DFT results

Compound  Space group  Theory  Result
AgHgRhCl6  #163  r²SCAN  3p-projected electron count per Cl site in the occupied bands 5.4; centre of gravity of the occupied Cl 3p states with respect to the top of the valence band -2.80 eV
Ca3Hf2NbN6  #12  r²SCAN  5d-projected electron count per Hf site in the occupied bands 2.1; occupied Hf 5d band center relative to the Fermi level -4.54 eV; 4d-projected electron count per Nb site in the occupied bands 3.0; occupied Nb 4d band center relative to the Fermi level -4.78 eV; 2p-projected electron count per N site in the occupied bands 4.4; occupied N 2p band center relative to the Fermi level -4.06 eV
ScNi2Al5  #71  r²SCAN  3d-projected electron count per Sc site in the occupied bands 1.7; occupied Sc 3d band center relative to the Fermi level -1.87 eV; 3d-projected electron count per Ni site in the occupied bands 8.9; occupied Ni 3d band center relative to the Fermi level -2.45 eV; 3p-projected electron count per Al site in the occupied bands 2.3; occupied Al 3p band center relative to the Fermi level -3.86 eV
HfVAs  #62  r²SCAN  4p-projected electron count per As site in the occupied bands 3.7; occupied As 4p band center relative to the Fermi level -4.96 eV
Ti3Nb  #38  r²SCAN  3d-projected electron count per Ti site in the occupied bands 2.9; occupied Ti 3d band center relative to the Fermi level -1.16 eV; 4d-projected electron count per Nb site in the occupied bands 4.4; occupied Nb 4d band center relative to the Fermi level -1.68 eV
C7H5Cl2FN2O3  #2  r2SCAN+rVV10  2p-projected electron count per C site in the occupied bands 2.3; centre of gravity of the occupied C 2p states with respect to the top of the valence band -6.14 eV; 1s-projected electron count per H site in the occupied bands 0.5; centre of gravity of the occupied H 1s states with respect to the top of the valence band -7.06 eV; 2p-projected electron count per O site in the occupied bands 4.5; centre of gravity of the occupied O 2p states with respect to the top of the valence band -4.93 eV
InSb2Se4Cl  #12  r2SCAN+rVV10  5s-projected electron count per In site in the occupied bands 1.0; centre of gravity of the occupied In 5s states with respect to the top of the valence band -5.91 eV; 5p-projected electron count per In site in the occupied bands 1.5; 5s-projected electron count per Sb site in the occupied bands 1.9; centre of gravity of the occupied Sb 5s states with respect to the top of the valence band -8.22 eV; 5p-projected electron count per Sb site in the occupied bands 2.5
Pd6SnB2  #12  r²SCAN  4d-projected electron count per Pd site in the occupied bands 9.2; occupied Pd 4d band center relative to the Fermi level -3.54 eV; 5s-projected electron count per Sn site in the occupied bands 1.4; occupied Sn 5s band center relative to the Fermi level -7.78 eV; 5p-projected electron count per Sn site in the occupied bands 2.5; occupied Sn 5p band center relative to the Fermi level -3.85 eV
Ni6Rh2Zn  #12  r²SCAN  3d-projected electron count per Ni site in the occupied bands 8.8; occupied Ni 3d band center relative to the Fermi level -2.19 eV; 4d-projected electron count per Rh site in the occupied bands 8.5; occupied Rh 4d band center relative to the Fermi level -3.04 eV; 3d-projected electron count per Zn site in the occupied bands 10; occupied Zn 3d band center relative to the Fermi level -7.41 eV
AgHg2AsO4  Pbam  r²SCAN  4d-projected electron count per Ag site in the occupied bands 9.9; centre of gravity of the occupied Ag 4d states with respect to the top of the valence band -2.66 eV; 5d-projected electron count per Hg site in the occupied bands 9.9; centre of gravity of the occupied Hg 5d states with respect to the top of the valence band -5.72 eV; 4s-projected electron count per As site in the occupied bands 0.5; centre of gravity of the occupied As 4s states with respect to the top of the valence band -9.10 eV
Cu3Ni3Te8  R-3m  r²SCAN  3d-projected electron count per Cu site in the occupied bands 9.7; occupied Cu 3d band center relative to the Fermi level -3.21 eV; 3d-projected electron count per Ni site in the occupied bands 8.8; occupied Ni 3d band center relative to the Fermi level -2.57 eV; 5s-projected electron count per Te site in the occupied bands 1.9; occupied Te 5s band center relative to the Fermi level -11.79 eV
PbTi(PO4)2  #15  r²SCAN  6s-projected electron count per Pb site in the occupied bands 1.9; centre of gravity of the occupied Pb 6s states with respect to the top of the valence band -4.82 eV; 6p-projected electron count per Pb site in the occupied bands 0.8; centre of gravity of the occupied Pb 6p states with respect to the top of the valence band -3.13 eV; 3d-projected electron count per Ti site in the occupied bands 1.9; centre of gravity of the occupied Ti 3d states with respect to the top of the valence band -3.94 eV